First-principles data

Formula, Space group, System, Functional, Remark, Formation enthalpy [eV]
ordered Mg0.4Zn0.6O, R3m, "V_Zn^0 (site 1 of 3), supercell size: 30 atoms, reference: pure elements", PET-OMat-S (machine-learned potential), -, 5.4
rock salt barium monotelluride, -, "V_Te^0, 32-atom supercell, Te-rich conditions", DFT (PBE), doubtful: it includes the strain energy of another functional's geometry, 4.9
Fe7Ni, Cmmm, "V_Fe^0 (site 4 of 4), 32-atom supercell, Ni-rich conditions", DFT (PBEsol), -, 2.1
LaAgOS (lanthanum silver oxysulfide), P4/nmm, "V_O^0, supercell size: 32 atoms, reference: pure elements", SevenNet-l3i5 (machine-learned potential), -, 5.3
C6GeSi5, P3m1, "Ge_Si^0 (site 4 of 5), supercell size: 48 atoms, reference: pure elements", PET-OMAD-S (machine-learned potential), -, 1.3
AlAs3Ba3, Cmce, "Cu_i^0, supercell size: 28 atoms, reference: pure elements", PBEsol+D3(BJ), doubtful: it includes the strain energy of another functional's geometry, 1.0
CrNbP2W2, P4mm, "W_Nb^0, supercell size: 24 atoms, reference: pure elements", AM05, doubtful: it includes the strain energy of another functional's geometry, 0.8
SrHfMoO6, F-43m, "neutral O vacancy, 36-atom cell, from the pure elements", DFT (PBE), doubtful, 4.2
ZrTi3O8, Pm, "neutral O vacancy (site 6 of 8), 24-atom cell, from the pure elements", DFT (PBEsol), -, 6.2
PtGe2 (platinum digermanide), Pnnm, "Pt_i^0, 24-atom supercell, Pt-rich conditions", DFT (PBE), doubtful: it includes the strain energy of another functional's geometry, 2.0
B4CrFe, P-6m2, "Cr_Fe^0, supercell size: 24 atoms, reference: pure elements", MACE-MPA-0 (machine-learned potential), -, -0.3
BNbO4, I41/amd, "O_i^0, supercell size: 36 atoms, reference: pure elements", DFT-LDA, doubtful: it includes the strain energy of another functional's geometry, 2.6
Hf3Si3N8, R3, "neutral Cu interstitial, 28-atom cell, from the pure elements", PET-OMat-S (machine-learned potential), -, 2.3
AlN (aluminium nitride), -, "V_N^0 in a sheet, 32-atom supercell, N-rich conditions", PET-OMat-S (machine-learned potential), -, 3.9
WS2, -, "neutral S vacancy in a sheet, 36-atom cell, W-rich", DFT (PBEsol), doubtful: it includes the strain energy of another functional's geometry, 2.0
ordered Sn0.125Si0.875C, Cm, "V_C^0 (site 8 of 8), supercell size: 32 atoms, reference: pure elements", DFT (PBEsol), -, 2.3